r²SCAN ΔSCF on r²SCAN+rVV10 geometries gives a surface N atom (bonded to H and 2 Si, and to W of the adsorbate; 0.7 Å below the adsorbate-free surface's top heavy atom) beside intact adsorbed WF6 on non-crystalline Si3N4 with 4.3 F and 4.3 NH terminations per nm² (coverage 0.86 per nm²) (remark: its lab check passed, but had no case like this; one small patch, and a learned potential made the glass; the surface is metastable, as it has a lower form; at best metastable, as a reacted form is lower) a binding energy Eb of the nitrogen 1s level with respect to the vacuum level of the surface without adsorbates (calibrated to one measured line) of 403.71 eV, an EB(N 1s) − EB(substrate N 1s) of 0.89 eV, a N 1s CLS in the initial-state approximation, relative to the substrate peak of 0.81 eV and a final-state component of the N 1s CLS (referenced to the substrate line) of 0.08 eV.